Simulation summary

HfTiSnSe6 (space group Cm) by r2SCAN+D3(BJ) -> cell volume per atom 25 A^3/atom
La6GeTe3S2 (space group C2/m), Se_{Te} (site 2 of 2), 1/9 substitution by DFT-PBEsol -> density of electronic states g(E) within roughly 0.4 eV on either side of the Fermi level 0.476 states/eV per atom
HfTi2C2N(110) surface (space group I4mm), film thickness 4.4 Å by DFT-r2SCAN -> average nearest-neighbor distance ⟨dNN⟩ 2.100 Å, slab thickness between the outermost nuclei 2.243 Å, closest atom–atom distance 2.010 Å
Sr2Cu4SnGe3 (space group P-4m2), neutral Sn vacancy, 40-atom cell, from the pure elements by optPBE-vdW (remark: doubtful: it includes the strain energy of another functional's geometry) -> ΔEf 0.8 eV